crystal	symmetry	system	method	remark	result
HfZrCl8	P2	-	LDA	-	electron effective mass m* 3.24 mₑ
Heusler VMn2Al	Fm-3m	Ge substituting for Al, 1 in 8	PBE	doubtful	cell parameter a 5.803 angstrom; doped-site bond distance d_avg, averaged over the 8 nearest neighbours 2.511 angstrom; ΔV/V (per-atom volumes) -0.447 %
beta-Si3N4	-	(0001) face, film 7.3 angstroms in thickness	PBE+D3(BJ)	-	ionization potential (IP) 5.97 eV
tetragonal intermetallic PdIn2	I4/mmm	(010) face, film 3.7 angstroms in thickness	MACE-MPA-0 (machine-learned potential)	-	surface energy 0.59 J/m^2